Crystal & Space group & System & Theory & Remark & Result \\
\hline
alpha-quartz silica & - & Hf-for-Si substitution next to the O vacancy, charge +1, spin 1/2, about C1 symmetry, nucleus: O with 1 Si at 1.63 Å and 1 Hf at 1.88 Å, 4.57 Å from the atom with the most spin & DD-PBE0 on HSE06 geometries & this charge is never the stable one & isotropic ¹⁷O hyperfine coupling a -4.00 MHz; axial ¹⁷O hyperfine coupling b (A∥ = a + 2b) -2.22 MHz; quadrupole coupling eQVzz/h of ¹⁷O -3.00 MHz; net spin on the atom (in its Voronoi cell) 0.013 electrons \\
baddeleyite-type hafnia & - & Au at an interstitial site, charge +2, spin 1/2, about Ci symmetry, nucleus: O with 3 Hf at 2.03 to 2.14 Å, 4.75 Å from the atom with the most spin, mean of 2 alike & PBEsol on HSE06 geometries & this charge is never the stable one & isotropic ¹⁷O hyperfine coupling a -2.48 MHz; axial ¹⁷O hyperfine coupling b (A∥ = a + 2b) -1.52 MHz; quadrupole coupling eQVzz/h of ¹⁷O 0.49 MHz; net spin on the atom (in its Voronoi cell) 0.010 electrons \\
IGZO (InGaZnO4) & P2/m & Sn-for-Ga substitution next to F at an interstitial site, Ga and Zn ordered in rows, charge +1, spin 1/2, about Cs symmetry, nucleus: O with 1 Ga at 1.90 Å and 2 Zn at 1.99 Å, 2.22 Å from the atom with the most spin & DD-PBE0 on HSE06 geometries & - & isotropic ¹⁷O hyperfine coupling a -65.0 MHz; axial ¹⁷O hyperfine coupling b (A∥ = a + 2b) -72.0 MHz; quadrupole coupling eQVzz/h of ¹⁷O -5.74 MHz; net spin on the atom (in its Voronoi cell) 0.434 electrons \\
alpha-aluminum oxide & - & N-for-O substitution next to a N-for-O substitution, charge +1, spin 1/2, about C1 symmetry, nucleus: O with 4 Al at 1.83 to 2.03 Å, 2.87 Å from the atom with the most spin & PBEsol on HSE06 geometries & - & isotropic ¹⁷O hyperfine coupling a -6.00 MHz; axial ¹⁷O hyperfine coupling b (A∥ = a + 2b) -3.24 MHz; quadrupole coupling eQVzz/h of ¹⁷O 2.13 MHz; net spin on the atom (in its Voronoi cell) 0.019 electrons \\
zinc oxide (ZnO) & - & Ga-for-Zn substitution next to the Zn vacancy, charge +1, spin 1, about Cs symmetry, nucleus: O with 4 Zn at 1.95 to 1.99 Å, 3.02 Å from the atom with the most spin, mean of 2 alike & HSE06 & - & isotropic ¹⁷O hyperfine coupling a -2.27 MHz; axial ¹⁷O hyperfine coupling b (A∥ = a + 2b) -3.12 MHz; quadrupole coupling eQVzz/h of ¹⁷O -0.67 MHz; field-gradient asymmetry η 0.36; net spin on the atom (in its Voronoi cell) 0.033 electrons; net s spin on the atom (in its PAW sphere) 0.001 electrons \\
m-zirconium dioxide & - & Ti-for-Zr substitution, charge -2, spin 1, about C1 symmetry, nucleus: O with 3 Zr at 2.11 to 2.20 Å and 1 Ti at 2.26 Å, 2.26 Å from the atom with the most spin & HSE06 & - & isotropic ¹⁷O hyperfine coupling a 1.96 MHz; axial ¹⁷O hyperfine coupling b (A∥ = a + 2b) -0.87 MHz; quadrupole coupling eQVzz/h of ¹⁷O -0.62 MHz; field-gradient asymmetry η 0.53; net spin on the atom (in its Voronoi cell) 0.036 electrons; net s spin on the atom (in its PAW sphere) -0.001 electrons \\
anatase titanium dioxide & - & N-for-O substitution, charge 0, spin 1/2, about C2v symmetry, nucleus: O with 3 Ti at 1.92 to 2.00 Å, 4.07 Å from the atom with the most spin & PBEsol on HSE06 geometries & this charge is never the stable one & isotropic ¹⁷O hyperfine coupling a 1.13 MHz; axial ¹⁷O hyperfine coupling b (A∥ = a + 2b) -0.04 MHz; quadrupole coupling eQVzz/h of ¹⁷O -0.92 MHz; net spin on the atom (in its Voronoi cell) -0.001 electrons \\